Calculated properties

HSE06 gives TaNbCl8 (C2) (remark: doubtful: it includes the strain energy of another functional's geometry) a NbCl₄–TaCl₄ mixing energy (C2/m endmembers as reference) of -4.342 meV/atom.